First-principles data

According to HSE06 on r2SCAN+rVV10 geometries, a free-standing (-101) film of 8 cation layers cut from monoclinic (P21/c) Hf0.5Zr0.5O2 (Hf and Zr in alternate planes, at +1.5% biaxial strain, bare) (remark: not checked against measurements) has a surface energy per unit area (mean of both faces, relative to the equally strained crystal) of 1.34 J/m2, an energy with respect to strain-free monoclinic bulk (P21/c) of 401.0 meV per cation, an energy of the corresponding bulk at the same strain with respect to unstrained monoclinic (P21/c) bulk of 23.9 meV per cation and an absolute vacuum-level difference between the two surfaces of 0.00 eV.
According to optB88-vdW//rev-vdW-DF2, the reaction RhCl(CO)2* + H* → Rh(CO)2* + HCl* on Si-terminated MnP-type RhSi(011) (axes b < a < c) (remark: this method puts whole depositions too far uphill) has a Δ$_{r}$E for separately adsorbed species of 0.67 eV.
At the HSE06 + Boltzmann transport with a constant mean free path level, LaPt$_{2}$B$_{2}$C in I4/mmm, #139 (r2SCAN lattice parameters and atomic positions) (remark: the same calculation in r2SCAN missed its lab check) shows an ordinary Hall effect (OHE) coefficient in a weak a-axis magnetic field at 295 K (negative for electrons) of -1.96 ×10⁻¹⁰ m³/C, an initial slope dρ_H/dB of the ordinary Hall resistivity at 295 K for B ∥ c (negative if electron-like) of -3.19 ×10⁻¹⁰ m³/C and a direction-averaged ordinary low-field Hall coefficient R$_{H}$ at 295 K (negative for electrons) of -2.37 ×10⁻¹⁰ m³/C.
According to DFT (r2SCAN), vacant O site near the boundary between Al$_{2}$O$_{3}$ and Al$_{0.25}$Ga$_{0.75}$N(0001) (1.1 Å into the amorphous Al2O3 from interface 1, the Ga face, (0001), of Al0.25Ga0.75N against Al2O3, total charge +1, reaction: H in the O vacancy → the vacancy + H on a nearby anion) (remark: one path at one site in one model; the products have a lower arrangement; only H's modes are counted, with one too many at the saddle; not checked against measurements) has a ΔE$_{ZPE}$‡ (forward, H) of 0.110 eV, a zero-point vibrational energy (ZPVE) correction to the forward barrier height, deuterium case of 0.078 eV, a zero-point contribution to the barrier of the back reaction with hydrogen of -0.027 eV, a ΔE$_{ZPE}$,rev (D) of -0.019 eV, a zero-point energy correction to the reaction energy, with hydrogen of 0.137 eV and a ZPE correction to ΔE$_{rxn}$ with D in place of H of 0.097 eV.
At the PBEsol on rescaled r2SCAN geometries level, Pd$_{2}$Si in P$\bar{6}$2m, #189 shows a formation enthalpy of -0.76 eV/atom. In experiments on it, the formation enthalpy is -240 kJ/mol (298 K).
At the r2SCAN+rVV10 level, the band of the bend of NH bonded to two Si (mixed with the wag of NH2 bonded to Si; torsion of NH2 bonded to Si; the 3rd highest in wavenumber of 3 such; one mode per cell) at the reacting site after the step Mo(CO)6 → Mo(CO)5* + CO on β-Si$_{3}$N$_{4}$(0001) covered with NH$_{2}$ (6.0 nm⁻²) and NH (6.0 nm⁻²) (cell area 1.5 nm²) (remark: the product may have lower forms) shows a participation of the named motion in the band of 48 %.
According to HSE06 on r2SCAN geometries, an O atom (neighbours Ga at 1.83 Å (which has 4 O), Ga at 1.86 Å (3 O), Zn at 1.97 Å (4 O); 3.02 Å from the defect) at an O vacancy (charge 0; the missing O was bonded to 1 In, 1 Ga and 1 Zn; nearest metals Zn at 1.3 Å, Ga at 2.0 Å, In at 2.4 Å, Ga at 3.2 Å and Ga at 3.5 Å) in amorphous InGaZnO$_{4}$ cooled from the melt at 270 K/ps (remark: such values missed their lab check; a learned potential made the glass) has a C_Q(¹⁷O) of 3.77 MHz and an EFG tensor asymmetry of 0.44.
According to LAK on r2SCAN geometries, an H atom (neighbours Zn at 1.60 Å (which has 4 O); nearest O at 2.30 and 2.45 Å) at interstitial H (charge 0; as H on metal; nearest metals Zn at 1.6 Å, Ga at 2.6 Å, Zn at 3.2 Å, Ga at 3.4 Å and In at 3.4 Å) in amorphous In-Ga-Zn oxide (In:Ga:Zn = 1:2:1) (remark: a learned potential made the glass; the structure isn't a minimum in HSE06; this form is never the stable one in HSE06) has a s-like net spin within the atom's PAW radius of 0.198 electrons.
According to transition-state theory on rev-vdW-DF2//r2SCAN+rVV10, the reaction [C2H3O2]* + Ru(tmm)(CO)3 → [C2H3O2]Ru(tmm)(CO)2* + CO (Ru(tmm)(CO)3 = tricarbonyl(trimethylenemethane)ruthenium) at a full inhibitor layer of acetic acid (bound by AcOH + OH* → C2H3O2* + H2O; 3.4 per nm²), less one molecule per cell, on amorphous SiO$_{2}$ with 4.1 OH/nm² (1.45 nm² surface unit cell, gas-phase pressure of 10 Pa) (remark: not checked against measurements; an unconfirmed saddle; one patch of a glass that a learned potential made; the slab has a lower form; with estimated vibrations) has a base-10 logarithm of the per-site net rate in s⁻¹ at 150 °C, assuming no competing reactions of -17.7, a base-10 logarithm of the per-site net rate in s⁻¹ at 250 °C, assuming no competing reactions of -14.5 and a base-10 logarithm of the per-site net rate in s⁻¹ at 350 °C, assuming no competing reactions of -12.4.
At the optB88-vdW//rev-vdW-DF2 level, the reaction CHCCHCHC* → CHCHC* + CHC* on N-terminated ε-TaN(10-11) (remark: not checked against measurements) shows a Δ$_{r}$E for separately adsorbed species of -0.10 eV.
At the ωB97M-V//ωB97X-D3(BJ) level, the reaction W(CO)$_{2}$(PH$_{3}$)⁺(g) → W(CO)$_{2}$⁺(g) + PH$_{3}$(g) (remark: not checked against measurements; unsure, as CCSD(T) disagrees; a ground state's spin is unsure) shows a dissociation energy at 0 K of 2.08 eV.
At the DD-PBE0 on HSE06 geometries level, an O$_{\mathrm{P}}$ center in zinc blende InP in F$\bar{4}$3m, #216 (charge 0, spin 1/2, about Td symmetry, nucleus: P with 4 In at 2.55 to 2.58 Å, 4.09 Å from the atom with the most spin, mean of 12 alike) shows a net unpaired spin inside the atomic Voronoi polyhedron of 0.022 electrons.
According to DFT (r2SCAN), N on O's site next to interstitial H in monoclinic HfO2 in P21/c (charge 0, at a 3-fold site of O, C1 symmetry, local vibrational mode: the 2nd highest of 2, a bend or wag of H across its bond to N) has a harmonic vibrational wavenumber of 909 cm⁻¹ and a harmonic LVM frequency (defect nitrogen as ¹⁵N instead of ¹⁴N) of 905 cm⁻¹.
At the r2SCAN ΔSCF level, a Hf$_{\mathrm{Ga}}$ center in monoclinic Ga$_{2}$O$_{3}$ (charge +1, on the Ga site with 6 O at 1.94 to 2.07 Å, atom: Ga with 6 O at 1.92 to 2.13 Å, 3.1 Å from the defect) (remark: such values missed their lab check, which had only other elements) shows a Ga 2p BE shift referenced to the same crystallographic site in the pristine host of 0.48 eV, a Ga 2p core-level shift with respect to the site-averaged pristine bulk value of 0.43 eV, an initial-state contribution to the Ga 2p core-level shift relative to the same site in the perfect crystal of 0.49 eV and a final-state contribution to the Ga 2p core-level shift relative to the same site in the perfect crystal of -0.01 eV.
According to r2SCAN+rVV10, atomic O adsorbed on hydroxylated hexagonal La2O3(0001), with 10.0 OH per nm² (adsorbate loading of 0.83 per nm²) (remark: one of several forms of this termination; the surface is metastable, as it has a lower form; a bond of the surface opens) has a shortest bond from adsorbate O to surface La of 2.23 Å.
According to DFT (r2SCAN), a Ga dangling bond (backed by three N) near the interface of SiO2 on the polar faces of GaN (0.7 Å into the GaN from interface 1, the Ga face, (0001), of GaN against SiO2, total charge 0, reaction: Ga• + H2O → Ga-OH + H) (remark: one path at one site in one model; the released atom ends up bonded, not free; more than one step, with one saddle converged; not checked against measurements) has a saddle-point energy relative to the neutral dangling bond and H$_{2}$O at infinite separation of 0.22 eV.
According to r2SCAN+rVV10, the Cu monomer on Co(0001) with a quarter of the first-layer atoms replaced by Zn (remark: this method missed its lab check on metal adatoms; the added element's arrangement is assumed) has an adatom adsorption energy E$_{ads}$ (gas-phase atom as zero, negative if bound) of -3.289 eV.
According to DFT (r2SCAN), slip by 1/2[1-10] on (111) in ZnSe in F-43m (in the shuffle set, under 3% compressive strain along the plane's normal, counting the work against that constant stress) (remark: not checked against measurements) has an unstable stacking energy, atoms relaxed only perpendicular to the fault plane of 878 mJ/m², a normalized displacement at the GSFE curve maximum, with atoms relaxed only normal to the fault plane of 0.5 and a maximum restoring stress, relaxation along the plane normal only of 7.43 GPa.
According to ωB97M-V with measured sublimation enthalpies and rev-vdW-DF2's formation energy of the solid, the reaction MoO2Cl2(g) + 5 SiH3Cl(g) → MoSi2(s) + SiCl2(g) + 2 SiO(g) + 5 H2(g) + 5 HCl(g) (remark: this method missed its lab check) has a change in enthalpy on reaction, ΔH, at 298 K of 3.29 eV.
According to RPBE + harmonic transition-state theory on rescaled rev-vdW-DF2 geometries and vibrations, outward diffusion of B at the Ru/Si-terminated CsCl-type RuSi(110) surface (1.4 B atoms/nm², from the most stable subsurface site within 2.15 Å of the surface to the most stable surface site) (remark: not checked against measurements; a host atom moved far off its site) has a log10 of the rate coefficient in 1/s at 200 °C of 12.7, a log10 of the rate coefficient in 1/s at 300 °C of 12.7 and a log10 of the rate coefficient in 1/s at 400 °C of 12.7.
According to transition-state theory on r2SCAN+rVV10, the reaction SiCl4(g) → SiCl3* + Cl* (dissociative adsorption) at two neighbouring top atoms (bare Si and bare Si) on H/Si(111) surface, H-covered everywhere but the reaction site (1.15 nm² surface cell) (remark: this method missed its lab check on barriers) has a log10 of the rate constant in s⁻¹ from the adsorbed state at 800 °C of 9.8 and a log10 of the rate constant in s⁻¹ from the adsorbed state at 1000 °C of 10.2.
According to rev-vdW-DF2, a bilayer of WSSe (Se-W-S from the bottom) on WSe2 in AbA BaB stacking (sites lettered from the bottom, anions in capitals, strained to a common lattice) (remark: not checked against measurements) has an electrostatic potential difference (vacuum above minus vacuum below) of -711.6 mV, an interlayer shear mode (SM) frequency for rigid layers of 16.6 cm⁻¹ and an interlayer breathing mode frequency in the rigid-layer approximation of 27.5 cm⁻¹.
At the transition-state theory on rev-vdW-DF2//r2SCAN+rVV10 level, the reaction C2H3O* → CH3* + CO* at a full inhibitor layer of acetic acid (bound by AcOH → C2H3O* + O* + ½ H2; 3.9 per nm²) on bare (110) face of molybdenum (1.54 nm² supercell) (remark: r2SCAN+rVV10 missed its lab check on layers' densities and losses; faster ways of decomposing weren't searched; the product can fall back, so it assumes a further step that takes 1 s; the products may lie far above their lowest places) shows a base-10 logarithm of the per-site net rate in s⁻¹ at 150 °C, assuming no competing reactions of -12.2, a base-10 logarithm of the per-site net rate in s⁻¹ at 250 °C, assuming no competing reactions of -9.9, a base-10 logarithm of the per-site net rate in s⁻¹ at 350 °C, assuming no competing reactions of -8.3 and a base-10 logarithm of the per-site net rate in s⁻¹ at 450 °C, assuming no competing reactions of -7.1.
At the LAK on r2SCAN geometries level, an In atom (bonded to 6 O at 2.13 to 2.23 Å) in a-In-Ga-O (cation ratio In:Ga = 3:1) (sample 2, generated by quenching, no defect introduced) (remark: such values missed their lab check, which had only other elements; a learned potential made the glass; the sign means little, as η is near 1) shows a ¹¹⁵In quadrupolar coupling constant C_Q of -71 MHz.
At the HSE06 + transition-state theory with r2SCAN prefactors level, V_O defect in amorphous In-Ga-Zn oxide, In/Ga/Zn = 1/3/2 (realization no. 6 of the 168-atom cell) (remark: a learned potential made the glass; not checked against measurements) shows a log10 D (cm²/s) at 100 °C, E$_{F}$ at the CBM, with trapping in charge state 0 of -28.4, a log10 D (cm²/s) at 200 °C, E$_{F}$ at the CBM, with trapping in charge state 0 of -22.9, a log10 D (cm²/s) at 300 °C, E$_{F}$ at the CBM, with trapping in charge state 0 of -19.3 and a log10 D (cm²/s) at 400 °C, E$_{F}$ at the CBM, with trapping in charge state 0 of -16.8.
According to LAK + Boltzmann transport, face-centred cubic iridium (111) with 3.9 × 10¹⁸ oxygen atoms per m², deposited randomly and annealed (configurational average (2 samples), supercell area A = 102 Å²) (remark: the same calculation in r2SCAN missed its lab check) has a surface diffuseness 1 − p (0 = fully specular) of 0.927 and a Δρ·d per surface, thick-film limit of 5.49 μΩ cm nm.
At the r2SCAN+rVV10 level, Hf$_{0.5}$Zr$_{0.5}$O$_{2}$:(Sc,W) in the polar Pca2₁ phase, on 6.25% and 3.12% of cation sites respectively (fully relaxed (zero stress), one Zr$_{15}$Hf$_{14}$Sc$_{2}$WO$_{64}$ SQS realization, single ferroelectric domain, Voigt axes 1 ∥ long lattice vector and 3 ∥ P counted from fluorite) (remark: not checked against measurements) shows a piezoelectric strain coefficient d$_{33}$ of -2.4 pm/V, a piezoelectric strain coefficient d$_{31}$ of -3.7 pm/V, a piezoelectric strain coefficient d$_{32}$ of -2.3 pm/V, a piezoelectric strain coefficient d$_{15}$ of -3.3 pm/V, a piezoelectric strain coefficient d$_{24}$ of 7.3 pm/V and a substrate-clamped piezoelectric response d33,f along c of -4.15 pm/V.
According to DFT (r2SCAN), interstitial O in a non-crystalline In-Ga-Zn mixed oxide (In:Ga:Zn = 5:1:6 by moles of metal) (at a site where it rests at charge 0 as a peroxide ion, with O bonded to Zn at 2.00 Å, In at 2.18 Å, and O bonded to Zn at 2.05 Å, In at 2.20 Å, In at 2.34 Å) (remark: a learned potential made the glass; not checked against measurements, and a related check on crystals missed; a single hole may be bound too weakly; one site in one model; includes a lasting rearrangement of the glass) has a transition level ε(0/1−) measured down from the CBM of 0.57 eV, a transition level ε(1−/2−) measured down from the CBM of 0.90 eV, a transition level ε(0/1−) measured from the VBM of 0.56 eV and a transition level ε(1−/2−) measured from the VBM of 0.23 eV.
At the hybrid DFT (HSE06) level, C_i near the SiO$_{2}$/4H-SiC(1$\bar{1}$00) interface (0.9 Å into the 4H-SiC from interface 1, bonded to 3 C at charge +2, bonded to 3 C + 1 Si at charge -4) (remark: one site in one model; shallow levels aren't counted; includes a wider rearrangement of the stack; the defect moves or rebonds away from this site) shows a stable charge state q at E$_{F}$ = E$_{V}$ (4H-SiC) of 2 e and a stable defect charge in the n-type limit (E$_{F}$ = E$_{CBM}$) of 4H-SiC of -3 e.
At the CCSD(T)//ωB97X-D3(BJ) level, gaseous Ru(CO)(CNMe) (name: carbonyl(methyl isocyanide)ruthenium) (remark: not checked against measurements; lacks the spin-orbit correction) shows an anion VDE of 1.93 eV.
According to RPBE//rev-vdW-DF2, CHCHCHCHC adsorbed on the Al/Rh-terminated RhAl(110) surface (remark: the same calculation in rev-vdW-DF2 missed its lab check) has a formation energy w.r.t. CH$_{4}$(g) + H$_{2}$(g) of 7.93 eV.
According to RPBE//rev-vdW-DF2, cyclo[CH(SiCl$_{3}$)CHCHCHCH]* → cyclo[CH(SiCl$_{2}$)CHCHCHCH]* + Cl* on the Si-terminated (111) surface of CoSi$_{2}$ (remark: the reactant is unbound in this method, so this means little) has an E$_{TS}$ − E$_{IS}$, with the adsorbed reactant as initial state of 1.29 eV.